{"formula": "TaHPo2", "sg": "#160", "xc": "r2SCAN+rVV10", "electron effective mass in the ab plane [m_e]": 0.54, "c-axis electron effective mass [m_e]": 0.39}